DFT-r2SCAN gives Gd3OsO7 in Amm2 a conduction-band density-of-states effective mass of 1.0 m₀, an effective density of states in the conduction band at 300 K of 2.6e+19 per cm³, an energy difference from the first conduction band to the next with the same spin of 0.40 eV, an energy of the opposite-spin conduction band minimum above the CBM of 0.02 eV, an effective hole mass of 4.0 m₀ and a hole density-of-states effective mass of 7.7 m₀.
DFT-HSE06 predicts that BiFeO4 in Cmmm has a calculated E_gap of 1.26 eV.
DFT-HSE06 predicts that Ca4AuInPb2 in R-3m has a calculated E_gap of 0.00 eV.
DFT-r2SCAN predicts that Ac2HfP2N6 in R-3m has a n(Ac 6d) per atom summed over filled states of 1.2, a band center ε_6d − E_VBM of occupied Ac states of -3.19 eV, a n(Ac 5f) per atom summed over filled states of 0.4, a band center ε_5f − E_VBM of occupied Ac states of -2.88 eV, a n(Hf 5d) per atom summed over filled states of 2.0 and a band center ε_5d − E_VBM of occupied Hf states of -4.38 eV.